DFT results

r²SCAN gives a (010) slab of CaNb₃O₈ (Cm) (CaNb₃O₈ termination above CaNb₃O₈) an outer atoms move out from slab middle (Nb) of -0.08 Å and an outer atoms move out from slab middle (Ca) of 0.26 Å.